Simulation summary

Within DFT-PBEsol, AlIn₂GaTe₄ (I222, orthorhombic) (remark: doubtful: the cell and its end members may not have kept one structure) is found to have an energy of mixing from In3GaTe4 and Al3GaTe4 in the I-42m structure of 56.61 meV/atom.